Computed values

Within r²SCAN+rVV10, Cu2CsICl2 [P21/m, monoclinic] is found to have an electrons per atom (filled shells, Cs 5p) of 6.0, a band centre from the valence band top (filled shells, Cs 5p) of -8.07 eV, an electrons per atom (filled shells, Cu 3d) of 9.8, a band centre from the valence band top (filled shells, Cu 3d) of -1.21 eV, an electrons per atom (filled shells, I 5p) of 5.4 and a band centre from the valence band top (filled shells, I 5p) of -3.43 eV.
Within r²SCAN, Cu4HfSc2Si4 [Immm, orthorhombic] is found to have an electrons per atom (filled shells, Si 3p) of 3.4 and a band centre from the Fermi level (filled shells, Si 3p) of -3.77 eV.
Cd4PbTe5 [Imm2, orthorhombic] was studied in r²SCAN+rVV10, where its electrons per atom (filled shells, Pb 6s) equals 2.0, its band centre from the valence band top (filled shells, Pb 6s) equals -7.52 eV, its electrons per atom (filled shells, Pb 6p) equals 1.8, its electrons per atom (filled shells, Cd 4d) equals 10, its band centre from the valence band top (filled shells, Cd 4d) equals -8.53 eV and its electrons per atom (filled shells, Te 5s) equals 1.9.
Within r²SCAN+rVV10, GaCuTeSe [Cc, monoclinic] is found to have an electrons per atom (filled shells, Cu 3d) of 9.8, a band centre from the valence band top (filled shells, Cu 3d) of -2.20 eV, an electrons per atom (filled shells, Ga 4s) of 1.1, a band centre from the valence band top (filled shells, Ga 4s) of -7.63 eV, an electrons per atom (filled shells, Ga 4p) of 1.8 and an electrons per atom (filled shells, Te 5s) of 1.7.
Within r²SCAN, Ta2SrLi2O7 [I4/mmm, tetragonal] is found to have an electrons per atom (filled shells, Ta 5d) of 2.4, a band centre from the valence band top (filled shells, Ta 5d) of -3.82 eV, an electrons per atom (filled shells, O 2p) of 5.0 and a band centre from the valence band top (filled shells, O 2p) of -2.31 eV.
Within r²SCAN, Sn2NiMgLa [P4/nmm, tetragonal] is found to have an electrons per atom (filled shells, La 5d) of 2.3, a band centre from the Fermi level (filled shells, La 5d) of -2.34 eV, an electrons per atom (filled shells, La 4f) of 0.2, a band centre from the Fermi level (filled shells, La 4f) of -1.46 eV, an electrons per atom (filled shells, Ni 3d) of 8.9 and a band centre from the Fermi level (filled shells, Ni 3d) of -1.88 eV.
Within r²SCAN+U, TlNiAtO6 [P312] is found to have an electrons per atom (filled shells, Tl 6s) of 0.8, a band centre from the Fermi level (filled shells, Tl 6s) of -5.89 eV, an electrons per atom (filled shells, Tl 6p) of 0.7, a band centre from the Fermi level (filled shells, Tl 6p) of -3.85 eV, an electrons per atom (filled shells, Ni 3d) of 8.1 and a band centre from the Fermi level (filled shells, Ni 3d) of -2.61 eV.
Within r²SCAN, NbNa3F8 [C2/c, monoclinic] is found to have an electrons per atom (filled shells, Nb 4d) of 2.1, a band centre from the valence band top (filled shells, Nb 4d) of -3.65 eV, an electrons per atom (filled shells, F 2p) of 5.6 and a band centre from the valence band top (filled shells, F 2p) of -1.74 eV.
AlTi4AsN2 [P-6m2, hexagonal] was studied in r²SCAN, where its electrons per atom (filled shells, As 4p) equals 3.6, its band centre from the Fermi level (filled shells, As 4p) equals -3.92 eV, its electrons per atom (filled shells, N 2p) equals 4.1 and its band centre from the Fermi level (filled shells, N 2p) equals -5.56 eV.
AgZn11Ga17 [Cm] was studied in r²SCAN, where its electrons per atom (filled shells, Ga 4p) equals 2.3 and its band centre from the Fermi level (filled shells, Ga 4p) equals -4.13 eV.
Within r²SCAN+rVV10, In2PbBaI6 [R3, rhombohedral] is found to have an electrons per atom (filled shells, Ba 5p) of 6.0, a band centre from the valence band top (filled shells, Ba 5p) of -13.32 eV, an electrons per atom (filled shells, Pb 6s) of 2.0, a band centre from the valence band top (filled shells, Pb 6s) of -7.67 eV, an electrons per atom (filled shells, Pb 6p) of 1.5 and an electrons per atom (filled shells, In 5s) of 2.0.
Within r²SCAN+rVV10, MgXe2F16As2 [Pbam, orthorhombic] is found to have an electrons per atom (filled shells, F 2p) of 5.6 and a band centre from the valence band top (filled shells, F 2p) of -2.85 eV.